Relaxed structures from a DFT study of these cases:
- an O vacancy with added NH near the interface of HfO2 on Si(001)
- an O vacancy near the interface of HfO2 on Si(001)

They can include metastable forms and reference structures, such as a clean host or a free molecule. Learned potentials proposed many of the starting structures, and made any amorphous part.

A periodic cell (H5Hf39NO89Si104, charge -1, net moment 1 μB), relaxed in r2SCAN:
238
Lattice="10.8885 0 0 0 10.8885 0 -0.3885 -0.5417 31.6355" pbc="T T T"
O 6.594 9.656 0.085
O 1.415 9.395 0.15
O 1.232 4.178 0.309
Si 7.691 8.425 0.406
Si 0.206 10.483 0.385
Si 5.509 10.822 0.546
Si 2.43 3.08 0.561
Si 5.888 4.979 0.718
Si 0.011 5.218 0.652
Si 2.479 8.269 0.685
Si 7.525 3.203 0.774
Si 1.259 1.329 1.686
Si 9.399 9.488 1.718
Si 4.031 4.112 1.925
Si 1.203 6.787 1.948
Si 6.738 6.816 1.894
Si 4.002 9.562 1.887
Si 6.654 1.401 1.969
Si 9.357 4.067 1.965
Si 2.594 0.044 3.184
Si 8.112 -0.001 3.165
Si 10.774 2.629 3.166
Si 5.331 8.156 3.231
Si 10.698 8.172 3.216
Si 5.271 2.707 3.332
Si 2.64 5.468 3.257
Si 8.09 5.509 3.314
Si 1.245 4.048 4.532
Si 6.72 9.538 4.541
Si 1.21 9.553 4.537
Si 3.913 1.347 4.641
Si 9.425 1.333 4.585
Si 6.675 4.112 4.61
Si 3.959 6.834 4.622
Si 9.431 6.837 4.665
Si 5.334 -0.016 5.925
Si 8.049 2.717 5.927
Si 10.802 5.424 5.933
Si 2.567 8.193 5.93
Si 10.761 -0.011 5.957
Si 2.568 2.729 5.967
Si 5.31 5.46 5.975
Si 8.036 8.197 5.962
Si 1.211 1.367 7.312
Si 6.677 1.358 7.298
Si 3.941 4.089 7.325
Si 9.413 4.082 7.28
Si 1.242 6.801 7.312
Si 6.676 6.834 7.309
Si 3.954 9.53 7.283
Si 9.393 9.536 7.332
Si 2.595 0.008 8.634
Si 8.052 5.457 8.626
Si 8.022 0.004 8.69
Si 5.311 2.716 8.669
Si 10.746 2.731 8.667
Si 2.59 5.449 8.699
Si 5.292 8.17 8.662
Si 10.748 8.155 8.673
Si 3.921 1.356 10.022
Si 9.387 1.385 10.027
Si 1.214 4.074 10.047
Si 6.689 4.115 9.981
Si 3.964 6.809 10.047
Si 9.387 6.787 10.034
Si 1.244 9.535 9.99
Si 6.63 9.528 10.037
Si -0.102 0.024 11.345
Si 5.252 -0.002 11.406
Si 2.574 2.707 11.416
Si 8.031 2.78 11.364
Si -0.136 5.436 11.419
Si 5.33 5.423 11.388
Si 7.97 8.118 11.374
Si 2.588 8.186 11.374
Si 9.382 9.526 12.586
Si 6.582 1.474 12.655
Si 3.969 4.061 12.743
Si 1.271 6.802 12.727
Si 1.221 1.346 12.803
Si 9.389 4.086 12.796
Si 6.644 6.758 12.812
Si 3.898 9.519 12.801
Si 8.011 0.084 13.818
Si 10.709 8.176 13.966
Si 2.685 5.459 14.116
Si 2.562 0 14.224
Si 5.258 2.715 14.204
Si -0.104 2.752 14.176
Si 8.002 5.383 14.209
Si 5.223 8.103 14.157
Si 6.673 9.642 15.122
Si 9.26 1.352 15.314
Si 9.465 6.792 15.39
Si 1.137 9.436 15.437
Si 1.337 4.127 15.488
Si 3.911 1.342 15.644
Si 6.605 4.068 15.629
Si 3.966 6.738 15.685
Si 8.091 8.376 16.432
Si 10.325 10.599 16.557
Si 0.342 5.89 16.702
Si 2.002 7.64 16.666
Si 5.549 0.011 16.766
Si 7.694 2.327 16.8
Si 2.908 3.085 17.012
Si 5.176 5.197 17.217
O 9.17 9.489 17.17
O 6.639 1.142 17.298
O 6.929 7.717 17.287
N 4.1 4.015 17.761
O 5.077 9.879 17.947
O 10.573 0.4 18.016
H 8.399 2.848 17.995
H 2.754 0.244 18.126
H 2.142 8.081 18.069
O -0.037 5.4 18.183
O 2.146 2.582 18.351
O 5.871 5.833 18.56
Hf 5.958 8.055 19.061
Hf 9.236 10.197 19.334
Hf 1.06 1.256 19.409
O 7.746 8.935 19.394
O 3.871 7.898 19.536
Hf 3.554 10.047 19.584
O 1.487 10.083 19.669
O 8.048 0.853 19.834
O 10.58 2.737 19.765
Hf 10.119 4.767 19.923
O 8.597 6.117 19.865
O 4.262 1.114 19.964
O 5.959 3.026 20.008
Hf 3.897 3.24 19.991
O 10.099 8.674 20.309
Hf 6.824 4.965 20.415
O 2.431 4.573 20.481
O 5.452 9.76 20.536
O 8.487 3.733 20.577
Hf 6.196 0.952 20.711
O 10.439 0.322 20.805
O 6.505 7.168 20.784
O 4.785 5.078 20.972
O 2.025 1.924 21.054
Hf 3.304 6.602 21.084
Hf 8.403 7.801 21.185
Hf 9.218 1.975 21.323
O 0.283 5.195 21.534
Hf 0.818 9.489 21.513
O 1.478 7.564 21.596
O 2.911 10.1 21.611
O 7.62 9.825 21.867
O 7.315 1.935 22.122
O 3.978 2.911 22.18
Hf 1.661 3.746 22.247
O 4.37 7.665 22.285
O 9.087 6.267 22.442
O 6.854 4.935 22.456
O 5.267 0.488 22.599
Hf 3.237 0.904 22.641
O -0.25 2.767 22.556
Hf 5.684 9.076 22.643
O 10.084 8.627 22.833
O 3.015 5.412 22.913
Hf 0.112 6.676 22.991
Hf 4.979 4.479 23.156
O 0.939 -0.385 23.344
O 7.372 7.925 23.28
O 9.145 0.745 23.43
O 2.009 2.177 23.656
Hf 8.579 9.708 23.704
Hf 6.812 1.476 24.025
O 0.837 4.978 24.048
Hf 7.768 5.969 24.009
Hf 0.176 1.422 24.072
O 6.017 3.229 24.316
O 1.594 7.665 24.342
O 3.275 -0.27 24.424
O 6.623 10.344 24.409
O 5.653 5.953 24.497
O 4.944 8.552 24.697
O 9.897 6.602 24.845
Hf 2.595 5.928 24.91
O 3.626 4.16 25.069
O 8.505 4.375 25.194
Hf 1.624 9.553 25.178
O 5.112 1.344 25.55
O 0.197 2.806 25.527
Hf 10.469 4.75 25.746
O 8.808 9.568 25.7
O 0.731 0.373 25.815
O 7.959 1.482 25.769
Hf 4.795 10.263 25.774
O 7.594 6.97 25.872
Hf 5.612 7.233 26.06
Hf 4.314 2.937 26.414
O 1.372 5.561 26.514
O 3.611 6.767 26.483
Hf 9.365 7.727 26.548
O 0.304 8.679 26.707
O 3.068 9.409 26.691
Hf 7.739 3.267 26.82
O 5.872 4.152 26.875
O 6.188 9.188 27.016
Hf 7.967 -0.136 27.275
Hf 0.431 1.788 27.345
O 9.721 3.34 27.349
O 2.443 2.657 27.351
O 9.875 5.953 27.507
O 4.437 0.335 27.901
O 9.789 0.441 27.858
O 7.087 1.71 28.023
Hf 2.224 6.574 28.063
O 6.004 6.737 28.123
O 8.855 8.841 28.214
O 1.401 0.165 28.541
Hf 3.068 9.86 28.62
O 7.774 4.34 28.718
O 3.6 5.266 28.71
Hf -0.116 9.667 28.656
O 4.674 2.943 28.763
Hf 5.788 4.873 28.851
O 1.628 8.381 28.935
Hf 10.015 4.578 29.01
O 6.932 -0.442 29.141
O 0.466 2.922 29.105
Hf 6.391 8.489 29.139
Hf 5.59 1.148 29.246
Hf 2.44 3.577 29.163
O 1.128 5.307 29.184
O 4.452 8.657 29.399
O 7.491 7.406 30.512
O 10.21 10.19 30.513
O 2.751 2.406 30.749
O 5.393 4.847 30.797
O 4.676 0.224 30.852
O 9.759 5.089 30.926
H 7.377 2.281 30.957
H 2.741 7.035 31.174

A periodic cell (H5Hf39NO89Si104, charge -1, net moment 1 μB), relaxed in r2SCAN:
238
Lattice="10.8885 0 0 0 10.8885 0 -0.3885 -0.5417 31.6355" pbc="T T T"
O 1.361 9.355 0.154
O 1.205 4.149 0.283
Si 7.657 8.392 0.382
Si 0.18 10.474 0.387
Si 5.4 10.736 0.446
Si 2.421 3.074 0.536
Si -0.006 5.193 0.648
Si 7.471 3.183 0.738
Si 5.849 4.974 0.716
Si 2.423 8.225 0.683
Si 1.25 1.314 1.669
Si 9.352 9.477 1.694
Si 6.57 1.349 1.865
Si 9.322 4.032 1.93
Si 3.996 4.104 1.922
Si 6.714 6.798 1.89
Si 3.955 9.512 1.876
Si 1.163 6.752 1.961
Si 8.044 -0.017 3.117
Si 10.747 2.604 3.143
Si 2.569 0.02 3.171
Si 5.302 8.129 3.226
Si 10.653 8.154 3.201
Si 5.239 2.667 3.29
Si 2.608 5.445 3.266
Si 8.067 5.477 3.296
Si 9.38 1.307 4.548
Si 1.212 4.018 4.528
Si 1.178 9.529 4.521
Si 6.688 9.518 4.528
Si 3.892 1.319 4.626
Si 6.647 4.072 4.58
Si 3.931 6.809 4.622
Si 9.402 6.808 4.654
Si 5.31 -0.039 5.918
Si 10.722 -0.033 5.931
Si 8.025 2.692 5.91
Si 10.776 5.401 5.927
Si 2.538 8.174 5.922
Si 8.008 8.172 5.948
Si 2.545 2.699 5.954
Si 5.288 5.423 5.958
Si 1.184 1.336 7.295
Si 6.658 1.334 7.29
Si 3.919 4.059 7.316
Si 9.387 4.055 7.273
Si 1.218 6.78 7.305
Si 6.654 6.801 7.296
Si 3.932 9.505 7.278
Si 9.37 9.508 7.32
Si 2.571 -0.019 8.625
Si 8.031 5.431 8.621
Si 8.005 -0.023 8.679
Si 5.293 2.69 8.662
Si 10.732 2.706 8.654
Si 2.574 5.43 8.683
Si 5.276 8.141 8.652
Si 10.723 8.129 8.668
Si 3.904 1.329 10.016
Si 9.378 1.354 10.017
Si 1.197 4.061 10.034
Si 6.672 4.088 9.983
Si 3.951 6.78 10.042
Si 9.364 6.76 10.039
Si 1.231 9.5 9.987
Si 6.62 9.497 10.033
Si -0.114 -0.011 11.336
Si 8.033 2.754 11.349
Si 5.241 -0.032 11.392
Si 2.564 2.7 11.391
Si 5.314 5.401 11.389
Si 10.739 5.417 11.418
Si 7.954 8.091 11.385
Si 2.578 8.152 11.371
Si 6.597 1.436 12.633
Si 9.386 9.489 12.603
Si 3.953 4.042 12.749
Si 1.272 6.767 12.742
Si 1.206 1.341 12.766
Si 9.375 4.064 12.799
Si 6.612 6.735 12.833
Si 3.889 9.487 12.797
Si 8.003 0.042 13.806
Si -0.149 8.146 13.991
Si 2.658 5.414 14.135
Si 2.565 0.009 14.168
Si -0.11 2.72 14.16
Si 5.293 2.701 14.154
Si 7.996 5.368 14.211
Si 5.193 8.083 14.187
Si 6.687 9.598 15.145
Si 9.248 1.325 15.296
Si 9.472 6.77 15.401
Si 1.125 9.513 15.392
Si 1.333 4.05 15.519
Si 3.965 1.318 15.569
Si 6.606 4.032 15.635
Si 3.946 6.674 15.717
Si 8.121 8.351 16.421
Si 10.326 -0.28 16.57
Si 5.557 -0.008 16.74
Si 0.247 5.755 16.711
Si 7.696 2.291 16.789
Si 2.948 2.96 16.947
Si 5.146 5.12 17.216
Si 2.12 7.107 17.196
O 9.186 9.482 17.193
O 6.653 1.102 17.324
O 6.972 7.687 17.31
N 4.075 3.923 17.794
H 1.865 8.406 17.864
O 10.548 0.426 18.038
H 8.402 2.814 17.983
O 5.005 9.903 17.954
O 10.628 5.198 18.14
O 2.239 2.218 18.231
H 2.524 6.182 18.313
O 5.826 5.802 18.565
Hf 5.982 8.01 19.029
Hf 9.199 10.234 19.319
O 7.715 8.972 19.403
Hf 0.957 1.373 19.477
O 1.649 10.275 19.548
O 3.915 7.939 19.564
Hf 3.67 10.026 19.691
O 10.531 2.806 19.832
O 8.049 0.902 19.899
O 4.29 1.11 19.892
O 8.559 6.163 19.864
Hf 3.919 3.231 19.97
Hf 10.064 4.827 19.986
O 5.97 3.037 20.059
O 10.116 8.733 20.274
Hf 6.81 4.992 20.44
O 2.445 4.537 20.468
O 5.484 9.789 20.614
O 8.467 3.776 20.671
O 10.444 0.347 20.809
Hf 6.202 0.998 20.756
O 6.506 7.182 20.788
O 4.783 5.096 20.992
O 2.041 1.943 21.077
Hf 3.318 6.625 21.094
Hf 8.403 7.85 21.185
Hf 9.197 2.002 21.398
O 0.344 5.263 21.536
Hf 0.845 9.565 21.467
O 1.5 7.638 21.562
O 2.933 10.098 21.628
O 7.653 9.852 21.877
O 7.298 1.969 22.196
O 4.001 2.913 22.203
Hf 1.685 3.785 22.254
O 4.381 7.695 22.296
O 9.117 6.307 22.421
O 6.854 4.943 22.49
O 5.248 0.505 22.63
O -0.23 2.817 22.572
Hf 3.218 0.916 22.694
Hf 5.709 9.102 22.695
O 10.139 8.692 22.811
O 3.021 5.455 22.905
Hf 0.145 6.738 22.983
Hf 4.97 4.504 23.172
O 1.008 -0.307 23.297
O 7.408 7.949 23.274
O 9.197 0.776 23.409
O 2.034 2.234 23.686
Hf 8.615 9.75 23.708
Hf 7.801 5.995 24.011
Hf 0.204 1.469 24.084
Hf 6.78 1.492 24.09
O 0.86 5.034 24.057
O 1.619 7.726 24.329
O 5.93 3.237 24.403
O 6.666 10.357 24.4
O 3.294 -0.244 24.466
O 5.692 5.981 24.507
O 4.965 8.583 24.727
O 9.924 6.647 24.836
Hf 2.609 5.997 24.922
O 3.629 4.234 25.059
O 8.534 4.404 25.208
Hf 1.652 9.587 25.22
O 0.236 2.852 25.538
O 5.14 1.322 25.598
O 8.847 9.607 25.703
O 0.734 0.402 25.806
O 7.984 1.511 25.773
Hf 10.507 4.798 25.752
O 7.637 7.013 25.856
Hf 4.78 10.264 25.855
Hf 5.659 7.249 26.074
Hf 4.387 3.001 26.358
O 1.402 5.648 26.531
O 3.648 6.826 26.481
Hf 9.399 7.763 26.557
O 0.338 8.707 26.719
O 3.057 9.475 26.762
Hf 7.796 3.288 26.853
O 5.932 4.187 26.888
O 6.226 9.202 27.034
Hf 8.002 -0.131 27.303
O 2.513 2.691 27.326
Hf 0.481 1.823 27.353
O 9.772 3.377 27.361
O 9.896 5.987 27.509
O 4.49 0.323 27.931
O 9.82 0.488 27.859
O 7.107 1.71 28.03
Hf 2.308 6.651 28.092
O 6.093 6.736 28.109
O 8.889 8.887 28.213
O 1.434 0.212 28.551
O 7.819 4.336 28.74
O 3.666 5.294 28.678
Hf -0.073 9.71 28.666
O 4.729 2.956 28.768
Hf 3.119 9.916 28.755
Hf 5.845 4.891 28.871
Hf 10.091 4.621 29.015
O 1.645 8.444 28.977
O 0.536 2.967 29.091
Hf 2.515 3.611 29.139
O 6.942 -0.44 29.178
O 1.195 5.356 29.178
Hf 6.385 8.483 29.159
Hf 5.624 1.166 29.266
O 4.413 8.496 29.288
O 7.498 7.368 30.492
O 10.218 10.22 30.508
O 4.485 0.027 30.69
O 2.784 2.433 30.737
O 5.372 4.867 30.797
H 7.303 2.292 30.901
O 9.778 5.113 30.916
H 2.686 7 31.167
O 6.126 9.044 31.611

A periodic cell (H5Hf39NO89Si104), relaxed in r2SCAN:
238
Lattice="10.8885 0 0 0 10.8885 0 -0.3885 -0.5417 31.6355" pbc="T T T"
O 1.337 9.335 0.15
O 1.197 4.133 0.259
Si 7.632 8.365 0.366
Si 0.165 10.464 0.392
Si 5.352 10.692 0.425
Si 2.416 3.062 0.522
Si 10.877 5.174 0.646
Si 7.446 3.165 0.72
Si 5.828 4.961 0.708
Si 2.395 8.203 0.683
Si 1.244 1.3 1.664
Si 9.326 9.459 1.679
Si 6.538 1.321 1.83
Si 9.307 4.009 1.913
Si 3.979 4.09 1.918
Si 6.699 6.778 1.885
Si 3.929 9.481 1.881
Si 1.145 6.73 1.967
Si 8.017 -0.037 3.101
Si 10.733 2.587 3.136
Si 2.553 0.001 3.172
Si 5.288 8.105 3.225
Si 10.629 8.135 3.195
Si 5.222 2.641 3.276
Si 2.593 5.425 3.269
Si 8.056 5.453 3.287
Si 9.361 1.285 4.534
Si 1.197 3.997 4.528
Si 1.16 9.505 4.517
Si 6.672 9.498 4.524
Si 3.88 1.298 4.625
Si 6.634 4.045 4.57
Si 3.919 6.786 4.623
Si 9.387 6.785 4.652
Si 5.297 -0.06 5.919
Si 10.704 -0.054 5.924
Si 8.012 2.669 5.904
Si 10.764 5.38 5.93
Si 2.524 8.151 5.92
Si 7.993 8.15 5.945
Si 2.531 2.677 5.953
Si 5.277 5.397 5.954
Si 1.169 1.312 7.292
Si 6.649 1.311 7.291
Si 3.909 4.035 7.316
Si 9.375 4.03 7.271
Si 1.211 6.755 7.31
Si 6.64 6.778 7.293
Si 3.917 9.482 7.277
Si 9.358 9.485 7.318
Si 2.557 -0.041 8.625
Si 8.021 5.41 8.618
Si 7.997 -0.045 8.682
Si 5.285 2.667 8.664
Si 10.719 2.681 8.656
Si 2.566 5.4 8.693
Si 5.261 8.116 8.651
Si 10.718 8.111 8.667
Si 3.894 1.304 10.016
Si 9.371 1.329 10.027
Si 1.188 4.026 10.044
Si 6.666 4.066 9.984
Si 9.363 6.736 10.031
Si 3.945 6.755 10.05
Si 1.222 9.482 9.996
Si 6.609 9.472 10.03
Si 5.232 -0.054 11.392
Si -0.12 -0.032 11.355
Si 2.554 2.66 11.407
Si 8.026 2.736 11.355
Si 5.316 5.376 11.397
Si 10.731 5.393 11.418
Si 2.569 8.129 11.376
Si 7.952 8.066 11.372
Si 6.582 1.42 12.634
Si 9.366 9.464 12.604
Si 3.941 4.016 12.749
Si 1.253 6.751 12.746
Si 1.206 1.305 12.808
Si 9.376 4.043 12.808
Si 6.639 6.707 12.828
Si 3.891 9.458 12.8
Si 7.995 0.033 13.801
Si 10.697 8.114 13.993
Si 2.654 5.4 14.128
Si 2.557 -0.055 14.204
Si -0.106 2.719 14.184
Si 5.278 2.681 14.159
Si 8.011 5.344 14.235
Si 5.221 8.052 14.161
Si 6.695 9.576 15.138
Si 9.248 1.308 15.293
Si 9.496 6.719 15.469
Si 1.131 9.4 15.45
Si 3.963 1.283 15.581
Si 6.588 4.023 15.64
Si 1.34 4.062 15.556
Si 3.948 6.684 15.687
Si 8.133 8.333 16.415
Si 10.325 10.591 16.556
Si 5.573 -0.029 16.741
Si 2.004 7.603 16.681
Si 7.692 2.28 16.78
Si 0.384 5.83 16.793
Si 2.96 2.949 16.943
Si 5.131 5.139 17.204
O 9.176 9.479 17.202
O 6.664 1.081 17.336
O 6.978 7.677 17.309
N 4.075 3.929 17.799
O 10.547 0.432 18.024
H 8.405 2.813 17.97
O 5.022 9.884 17.97
H 2.171 8.05 18.083
O 2.272 2.246 18.273
O 0.122 5.39 18.35
O 5.807 5.811 18.566
Hf 5.979 8.007 19
Hf 9.191 10.248 19.299
O 7.692 8.997 19.407
Hf 0.929 1.395 19.459
O 1.655 10.302 19.539
H 1.792 4.759 19.57
O 3.915 7.945 19.579
Hf 3.669 10.037 19.681
O 10.533 2.875 19.804
O 8.525 6.187 19.796
O 8.061 0.928 19.895
O 4.318 1.113 19.875
Hf 3.981 3.177 19.917
Hf 10.03 4.894 20.03
O 5.971 3.037 20.066
O 2.458 4.651 20.268
O 10.1 8.759 20.274
Hf 6.788 5.019 20.435
O 5.465 9.806 20.649
O 8.448 3.803 20.684
O 10.441 0.378 20.793
Hf 6.229 0.956 20.771
O 6.491 7.182 20.775
O 4.749 5.114 20.997
O 2.007 1.985 21.062
Hf 3.377 6.734 21.161
Hf 8.377 7.879 21.171
Hf 9.195 2.031 21.391
O 0.402 5.243 21.519
Hf 0.838 9.595 21.459
O 1.509 7.663 21.55
O 2.931 10.117 21.618
O 7.643 9.896 21.874
O 7.306 1.964 22.201
O 3.896 2.984 22.164
Hf 1.692 3.758 22.314
O 9.145 6.308 22.351
O 4.407 7.749 22.376
O 6.846 4.961 22.484
O 5.224 0.552 22.642
O -0.226 2.832 22.577
Hf 3.188 0.913 22.713
Hf 5.732 9.178 22.746
O 10.163 8.711 22.812
O 2.984 5.47 22.874
Hf 0.164 6.75 22.971
Hf 4.957 4.538 23.169
O 7.436 7.968 23.241
O 1.035 -0.255 23.271
O 9.207 0.785 23.403
O 2.021 2.257 23.713
Hf 8.639 9.762 23.711
Hf 7.817 6.01 23.997
Hf 0.18 1.476 24.104
Hf 6.789 1.505 24.111
O 0.856 5.033 24.055
O 1.618 7.745 24.314
O 5.856 3.218 24.359
O 6.691 10.373 24.369
O 3.3 -0.215 24.481
O 5.71 5.997 24.497
O 9.92 6.655 24.804
O 4.988 8.624 24.754
Hf 2.6 6.018 24.935
O 3.627 4.269 25.045
O 8.525 4.416 25.208
Hf 1.653 9.595 25.245
O 0.233 2.867 25.543
O 5.18 1.323 25.653
O 8.852 9.631 25.698
O 0.726 0.409 25.801
O 7.995 1.532 25.776
Hf 10.504 4.814 25.758
O 7.65 7.047 25.821
Hf 4.752 10.28 25.914
Hf 5.676 7.266 26.075
Hf 4.399 3.024 26.346
O 1.403 5.69 26.533
O 3.656 6.856 26.463
Hf 9.407 7.781 26.555
O 0.343 8.718 26.704
O 3.034 9.508 26.786
Hf 7.815 3.295 26.886
O 5.952 4.191 26.873
O 6.231 9.215 27.044
Hf 8.004 -0.13 27.323
O 2.528 2.705 27.316
Hf 0.49 1.837 27.365
O 9.791 3.404 27.369
O 9.89 6.006 27.499
O 9.82 0.51 27.862
O 4.489 0.312 27.965
O 7.111 1.703 28.044
Hf 2.353 6.693 28.108
O 6.119 6.738 28.091
O 8.9 8.906 28.201
O 1.434 0.233 28.553
O 3.692 5.298 28.647
O 7.825 4.336 28.748
Hf -0.073 9.729 28.679
O 4.745 2.957 28.752
Hf 3.115 9.941 28.831
Hf 5.857 4.896 28.874
Hf 10.129 4.651 29.021
O 1.628 8.471 28.989
O 0.559 2.991 29.086
Hf 2.538 3.625 29.134
O 6.929 -0.448 29.196
O 1.223 5.385 29.168
O 4.35 8.414 29.211
Hf 6.341 8.477 29.171
Hf 5.634 1.17 29.287
O 7.473 7.346 30.469
O 10.215 10.229 30.509
O 4.409 -0.058 30.642
O 2.796 2.431 30.724
O 5.352 4.862 30.788
H 7.266 2.283 30.875
O 9.788 5.123 30.912
H 2.66 6.985 31.162
O 6.073 8.998 31.563

A periodic cell (H5Hf39NO89Si104), relaxed in r2SCAN:
238
Lattice="10.8885 0 0 0 10.8885 0 -0.3885 -0.5417 31.6355" pbc="T T T"
O 1.328 9.343 0.147
O 1.192 4.143 0.264
Si 7.64 8.377 0.373
Si 0.161 10.476 0.39
Si 5.361 10.707 0.416
Si 2.407 3.069 0.53
Si 10.87 5.186 0.64
Si 7.445 3.175 0.721
Si 5.829 4.97 0.711
Si 2.392 8.214 0.673
Si 1.236 1.31 1.665
Si 9.326 9.474 1.681
Si 6.536 1.333 1.828
Si 9.303 4.022 1.911
Si 3.975 4.103 1.915
Si 6.695 6.79 1.884
Si 3.928 9.497 1.864
Si 1.141 6.743 1.957
Si 8.013 -0.023 3.096
Si 10.725 2.598 3.13
Si 2.55 0.011 3.162
Si 5.281 8.12 3.215
Si 10.628 8.148 3.188
Si 5.218 2.654 3.269
Si 2.586 5.439 3.26
Si 8.05 5.466 3.283
Si 9.354 1.3 4.528
Si 1.189 4.012 4.515
Si 1.155 9.519 4.508
Si 6.664 9.513 4.513
Si 3.874 1.312 4.613
Si 6.626 4.059 4.562
Si 3.91 6.802 4.611
Si 9.382 6.8 4.641
Si 5.289 -0.046 5.905
Si 10.697 -0.041 5.911
Si 2.522 2.691 5.937
Si 8.003 2.684 5.894
Si 5.266 5.412 5.94
Si 10.756 5.395 5.914
Si 2.516 8.165 5.908
Si 7.984 8.165 5.93
Si 1.161 1.329 7.275
Si 6.637 1.326 7.275
Si 9.365 4.048 7.254
Si 3.893 4.053 7.299
Si 1.199 6.77 7.294
Si 6.631 6.793 7.276
Si 3.908 9.499 7.261
Si 9.347 9.5 7.302
Si 2.547 -0.026 8.606
Si 5.268 2.684 8.64
Si 10.709 2.699 8.633
Si 8.011 5.426 8.599
Si 5.251 8.132 8.63
Si 10.705 8.125 8.648
Si 7.984 -0.03 8.663
Si 2.55 5.417 8.677
Si 3.881 1.321 9.994
Si 9.36 1.349 9.999
Si 1.169 4.043 10.028
Si 6.649 4.082 9.954
Si 3.929 6.776 10.026
Si 9.349 6.754 10.013
Si 1.207 9.498 9.971
Si 6.595 9.487 10.01
Si -0.136 -0.014 11.323
Si 8.008 2.75 11.319
Si 5.219 -0.037 11.367
Si 2.535 2.673 11.381
Si 5.3 5.396 11.362
Si 10.709 5.409 11.402
Si 7.939 8.084 11.352
Si 2.554 8.151 11.353
Si 6.584 1.426 12.605
Si 9.35 9.491 12.577
Si 3.93 4.034 12.707
Si 1.238 6.771 12.717
Si 1.183 1.32 12.778
Si 9.331 4.06 12.781
Si 6.612 6.727 12.799
Si 3.869 9.491 12.776
Si 7.984 0.045 13.798
Si 10.683 8.145 13.953
Si -0.157 2.722 14.132
Si 5.272 2.694 14.104
Si 2.647 5.414 14.085
Si 5.207 8.091 14.125
Si 2.534 -0.027 14.187
Si 7.966 5.364 14.216
Si 6.678 9.591 15.135
Si 9.236 1.316 15.297
Si 9.46 6.757 15.405
Si 1.114 9.416 15.429
Si 3.985 1.308 15.535
Si 1.285 4.072 15.461
Si 6.557 4.001 15.623
Si 3.937 6.724 15.63
Si 8.108 8.342 16.42
Si 1.982 7.605 16.644
Si 10.318 10.594 16.561
Si 5.555 -0.022 16.742
Si 0.337 5.845 16.695
Si 7.678 2.283 16.787
Si 2.845 2.912 16.831
Si 5.127 5.209 17.137
O 9.168 9.477 17.191
O 6.641 1.092 17.332
O 6.968 7.664 17.316
N 3.84 4.106 17.723
O 10.56 0.404 18.032
H 8.379 2.837 17.972
O 4.996 9.885 17.951
O 2.177 2.149 18.103
H 3.133 4.721 18.148
H 2.152 8.02 18.056
O 0.011 5.393 18.214
O 5.765 5.785 18.544
Hf 5.978 7.995 19.032
Hf 9.223 10.222 19.312
O 7.717 8.973 19.405
Hf 0.978 1.373 19.46
O 1.666 10.269 19.548
O 3.908 7.889 19.576
Hf 3.678 10.007 19.693
O 10.575 2.836 19.791
O 8.59 6.153 19.839
O 8.089 0.902 19.877
O 4.344 1.075 19.895
O 6.008 3.017 20.037
Hf 10.124 4.857 19.961
Hf 3.987 3.175 20.213
O 10.12 8.734 20.303
Hf 6.847 4.966 20.449
O 2.501 4.561 20.452
O 5.489 9.732 20.614
O 8.517 3.785 20.664
O 10.477 0.365 20.795
Hf 6.258 0.893 20.765
O 6.525 7.133 20.755
O 2.115 1.986 21.037
O 4.83 5.062 21.058
Hf 3.35 6.627 21.146
Hf 8.392 7.849 21.173
Hf 9.215 2.012 21.382
O 0.364 5.281 21.531
Hf 0.865 9.577 21.476
O 1.534 7.646 21.581
O 2.961 10.083 21.628
O 7.635 9.903 21.878
O 7.315 1.941 22.179
O 4.075 2.878 22.254
Hf 1.674 3.809 22.262
O 4.427 7.679 22.335
O 9.151 6.349 22.413
O 6.915 4.948 22.498
O 5.254 0.469 22.637
O -0.212 2.829 22.553
Hf 3.212 0.872 22.743
Hf 5.713 9.122 22.749
O 3.044 5.43 22.926
O 10.194 8.739 22.852
Hf 0.172 6.767 22.998
Hf 5.033 4.528 23.229
O 7.431 7.972 23.246
O 1.083 -0.241 23.261
O 9.229 0.782 23.4
O 2.047 2.268 23.665
Hf 8.634 9.765 23.714
Hf 7.849 6.017 24.018
Hf 0.221 1.486 24.085
Hf 6.8 1.496 24.091
O 0.873 5.046 24.055
O 1.651 7.734 24.342
O 6.022 3.261 24.411
O 6.688 10.363 24.426
O 3.314 -0.243 24.488
O 5.738 6.004 24.512
O 9.947 6.664 24.837
O 4.982 8.602 24.75
Hf 2.63 5.994 24.945
O 3.683 4.243 25.09
O 8.562 4.428 25.21
Hf 1.67 9.583 25.262
O 0.267 2.868 25.538
O 5.138 1.347 25.582
O 8.877 9.624 25.702
O 0.741 0.408 25.793
O 8.009 1.518 25.764
Hf 10.531 4.81 25.765
O 7.664 7.051 25.843
Hf 4.798 10.284 25.891
Hf 5.686 7.266 26.094
Hf 4.395 2.999 26.413
O 1.426 5.664 26.544
O 3.673 6.84 26.483
Hf 9.423 7.779 26.569
O 0.364 8.715 26.728
Hf 7.809 3.296 26.84
O 3.069 9.497 26.782
O 5.95 4.196 26.897
O 6.244 9.21 27.047
Hf 8.024 -0.128 27.309
O 2.522 2.701 27.343
Hf 0.493 1.833 27.359
O 9.787 3.388 27.353
O 9.908 5.999 27.507
O 4.509 0.335 27.935
O 9.834 0.503 27.862
O 7.107 1.707 28.014
Hf 2.35 6.678 28.116
O 6.132 6.741 28.108
O 8.911 8.905 28.213
O 1.448 0.229 28.549
O 7.84 4.332 28.737
O 3.69 5.296 28.673
Hf -0.055 9.728 28.687
O 4.747 2.959 28.766
Hf 3.138 9.941 28.805
Hf 5.873 4.899 28.878
Hf 10.102 4.633 29.016
O 1.656 8.472 28.998
O 0.544 2.984 29.089
O 6.95 -0.437 29.19
Hf 2.519 3.63 29.155
O 1.215 5.377 29.18
O 4.391 8.446 29.234
Hf 6.375 8.486 29.174
Hf 5.65 1.173 29.277
O 7.494 7.354 30.483
O 10.214 10.247 30.51
O 4.431 -0.033 30.637
O 2.786 2.43 30.735
O 5.366 4.869 30.793
H 7.266 2.296 30.875
O 9.776 5.123 30.908
H 2.657 6.993 31.155
O 6.09 9.016 31.569
